Calculated properties

Calculations on KLi<sub>2</sub>Se<sub>4</sub>V [I-42m] with DFT (PBEsol) (remark: doubtful) yield a mean high-frequency relative permittivity of 7.075 and an isotropically averaged refractive index n(λ → ∞) of 2.660.
With DFT (PBEsol), we obtain for AuGaTi [F-43m] (remark: doubtful) a mean high-frequency relative permittivity of 24.54 and an isotropically averaged refractive index n(λ → ∞) of 4.954.
Calculations on Au<sub>2</sub>Rb<sub>2</sub>SSe<sub>3</sub> [Amm2] with r2SCAN meta-GGA yield a mean high-frequency relative permittivity of 6.446 and an isotropically averaged refractive index n(λ → ∞) of 2.539.
With r2SCAN meta-GGA, we obtain for MgSe<sub>5</sub>Zn<sub>4</sub> [I-4] a mean high-frequency relative permittivity of 5.881, an isotropically averaged refractive index n(λ → ∞) of 2.425 and a birefringence (n<sub>e</sub> − n<sub>o</sub>) of -0.001.
With DFT-LDA, we obtain for ClNaO<sub>6</sub>Ra<sub>2</sub> [Fm-3m] (remark: doubtful) a mean high-frequency relative permittivity of 4.100 and an isotropically averaged refractive index n(λ → ∞) of 2.025.
With DFT (PBEsol), we obtain for KNaGe2H6 [Pm] a mean high-frequency relative permittivity of 4.585 and an isotropically averaged refractive index n(λ → ∞) of 2.141.
With r2SCAN meta-GGA, we obtain for AsBe<sub>4</sub>Na<sub>4</sub>P<sub>3</sub> [I4mm] a mean high-frequency relative permittivity of 6.818 and an isotropically averaged refractive index n(λ → ∞) of 2.611.
Calculations on AlGa<sub>3</sub>InP<sub>5</sub> [Cm] with DFT (PBEsol) yield a mean high-frequency relative permittivity of 10.29 and an isotropically averaged refractive index n(λ → ∞) of 3.208.
With DFT-LDA, we obtain for AsBa<sub>2</sub>O<sub>6</sub>Ta [Fm-3m] a mean high-frequency relative permittivity of 6.165, an isotropically averaged refractive index n(λ → ∞) of 2.483 and a birefringence (n<sub>e</sub> − n<sub>o</sub>) of 0.000.
Calculations on SrHfO3 [Cmcm] with r²SCAN+D3(BJ) yield a mean high-frequency relative permittivity of 4.081 and an isotropically averaged refractive index n(λ → ∞) of 2.020.
With r²SCAN+D3(BJ)-ATM, we obtain for Ac2NOCl [P3m1] a mean high-frequency relative permittivity of 4.505, an isotropically averaged refractive index n(λ → ∞) of 2.123 and a birefringence (n<sub>e</sub> − n<sub>o</sub>) of -0.063.
Calculations on Ca<sub>4</sub>Mg<sub>2</sub>STe<sub>5</sub> [C2/m] with r2SCAN meta-GGA yield a mean high-frequency relative permittivity of 6.109 and an isotropically averaged refractive index n(λ → ∞) of 2.472.
Calculations on Ga<sub>2</sub>HgS<sub>2</sub>Se<sub>2</sub> [C2] (applied [100]–[010] shear of +4.5%) with DFT (PBEsol) (remark: doubtful) yield a mean high-frequency relative permittivity of 7.968 and an isotropically averaged refractive index n(λ → ∞) of 2.823.
Calculations on CdKNaS<sub>4</sub>Sn [I-4] with r²SCAN+D3(BJ)-ATM yield a mean high-frequency relative permittivity of 4.371, an isotropically averaged refractive index n(λ → ∞) of 2.091 and a birefringence (n<sub>e</sub> − n<sub>o</sub>) of -0.084.
With DFT (PBEsol), we obtain for Cs<sub>3</sub>Na<sub>3</sub>P<sub>2</sub> [R-3m] (remark: doubtful) a mean high-frequency relative permittivity of 7.717 and an isotropically averaged refractive index n(λ → ∞) of 2.778.
Calculations on K2ScInCl6 [R-3] with DFT (PBEsol) yield a mean high-frequency relative permittivity of 3.349, an isotropically averaged refractive index n(λ → ∞) of 1.830 and a birefringence (n<sub>e</sub> − n<sub>o</sub>) of -0.032.
With DFT (PBEsol), we obtain for InHBr [C2/m] a mean high-frequency relative permittivity of 4.833 and an isotropically averaged refractive index n(λ → ∞) of 2.198.
Calculations on Al<sub>2</sub>Se<sub>5</sub> [I4/m] with r2SCAN meta-GGA yield a mean high-frequency relative permittivity of 8.177 and an isotropically averaged refractive index n(λ → ∞) of 2.860.
With DFT (PBEsol), we obtain for YInS3 [Pnma] a mean high-frequency relative permittivity of 8.598 and an isotropically averaged refractive index n(λ → ∞) of 2.932.
Calculations on NaLiCdO2 [P3m1] (-3% biaxial strain in the (11-20) plane) with DFT-LDA (remark: doubtful) yield a mean high-frequency relative permittivity of 4.559 and an isotropically averaged refractive index n(λ → ∞) of 2.135.
Calculations on ORa<sub>2</sub>Rb<sub>2</sub>S<sub>2</sub> [Cm] with DFT (PBEsol) yield a mean high-frequency relative permittivity of 3.719 and an isotropically averaged refractive index n(λ → ∞) of 1.929.
With r²SCAN+D3(BJ), we obtain for Al<sub>4</sub>GaSb<sub>5</sub> [I-4] a mean high-frequency relative permittivity of 10.99 and an isotropically averaged refractive index n(λ → ∞) of 3.315.
Calculations on CsH<sub>4</sub>Rb<sub>3</sub>Se<sub>4</sub> [P1] (uniaxial [100] strain of -2%) with r²SCAN+D3(BJ)-ATM yield a mean high-frequency relative permittivity of 2.878 and an isotropically averaged refractive index n(λ → ∞) of 1.696.
With r²SCAN+D3(BJ), we obtain for zinc thioaluminate [P-42m] a mean high-frequency relative permittivity of 4.785, an isotropically averaged refractive index n(λ → ∞) of 2.188 and a birefringence (n<sub>e</sub> − n<sub>o</sub>) of 0.008.